Computed values

C substituting for N in GaAl3N4 [P-43m] was studied in r2SCAN with HSE06 band edges, where its unpaired electrons (charge +1) equals 2, its unpaired electrons (charge 0) equals 1 and its unpaired electrons (charge -1) equals 0.00.